DFT results

Crystal  Symmetry  Theory  V/N [Å³ per atom]
LiNdS$_{2}$  I4$_{1}$/amd, No. 141  r²SCAN  22.7